Simulation summary

GeVO4 (I41md, #109)
functional: r2SCAN+U and HSE06
electronic permittivity: 5.57
ionic permittivity: 30.9
refractive index: 2.36
birefringence: 0.042
reflectance below the gap: 0.164
electronic polarisability: 8.27 Å³ per formula unit

CaGeO3 (I41/a, #88)
functional: r²SCAN
electronic permittivity: 3.42
ionic permittivity: 6.82
refractive index: 1.85
birefringence: 0.001
reflectance below the gap: 0.089
electronic polarisability: 6.46 Å³ per formula unit

MgMnO2 (R-3m)
functional: HSE
electronic permittivity: 3.72
refractive index: 1.93
birefringence: 0.015
reflectance below the gap: 0.101
electronic polarisability: 4.61 Å³ per formula unit

β-MnO2 (P42/mnm, #136)
functional: r2SCAN+U and HSE06
electronic permittivity: 8.50
ionic permittivity: 13.4
refractive index: 2.92
birefringence: 0.204
reflectance below the gap: 0.239
electronic polarisability: 4.73 Å³ per formula unit
lab value: refractive index = 2.4 (pyrolusite, at 589 nm)